{"compound": "Hf3TaC2N2", "space_group": "P4/mmm", "method": "r2SCAN+SOC", "V/N [Å3/atom]": 12}
{"compound": "SnSiGe2", "space_group": "Pm", "method": "hybrid DFT (HSE06)", "V/N [Å3/atom]": 25}
{"compound": "Ti2CuPb", "space_group": "P4/mmm, No. 123", "method": "HSE12s", "V/N [Å3/atom]": 17}
{"compound": "Ni6SiGa", "space_group": "P4/mmm", "method": "DFT (PBEsol)", "V/N [Å3/atom]": 11}